Calculations on LiTiIrSn (space group F-43m) with HSE06 yield a volume per atom of 15.2 Å^3/atom.

With r2SCAN, we obtain for a neutral Al-on-Ir antisite (site 3 of 3) in La2Ir4AlSn3 (space group P-4m2) (30-atom cell) a density of states within about 0.4 eV of the Fermi energy of 0.492 states/eV per atom.

With r2SCAN, we obtain for InGaAsSb (space group P4mm) a volume per atom of 26.0 Å^3/atom.

Calculations on a (100) slab of Al3AsSb2 (space group #119) (d_slab = 6.4 Å) with r2SCAN yield an ionization potential (IP) of 5.15 eV.

Calculations on a (010) slab of FePt3Ni4 (space group #71) (d_slab = 3.7 Å) with PBEsol yield a surface formation energy of 2.46 J m-2.

With r2SCAN, we obtain for Rh2CuAl (space group Fm-3m) a volume per atom of 13.0 Å^3/atom.

Calculations on Al_Mg in MgYCu (space group #57) (1 of 8 replaced) with SG4 yield a density of states within about 0.4 eV of the Fermi energy of 0.696 states/eV per atom.

With HSE06, we obtain for a (110) slab of CaLaZnIn (~8 Å thick, outermost Ca replaced by Eu) a density of states within about 0.2 eV of the Fermi energy of 0.466 states/eV per atom, a spin polarization around the Fermi energy of 14.14 % and a maximum atom-resolved spin moment of 7.036 μ_B.

Calculations on Va_Hf^{×} (next to 4 S and 2 Se) in a sheet of Hf5S8Se2 (30-atom supercell) with HSE06 (remark: doubtful: the moment doesn't fit the electron count, so bands are partly filled on this k-mesh) yield a theoretical widest band gap in the vicinity of the Fermi level of 0.983 eV, a theoretical gap between the highest occupied and lowest unoccupied levels of 0.000 eV, a total magnetization of the cell of 1 μ_B and a maximum atom-resolved spin moment of 0.386 μ_B.

With HSE06, we obtain for Va_Co^{×} in CoNi2AgAl4 (space group #123) (supercell size: 32 atoms, reference: pure elements) (remark: doubtful: it includes the strain energy of another functional's geometry) a formation energy E_f of 1.10 eV.

With N12, we obtain for Cd_Lu in M'-type lutetium tantalate (1 of 4 replaced) an energy of substitution of 8.36 eV.

With r2SCAN+SOC, we obtain for a (10-10) slab of Ti3TaSn2 (space group #164) (d_slab = 4.0 Å) (remark: doubtful: it includes the strain energy of another functional's geometry) a surface formation energy of 1.76 J m-2.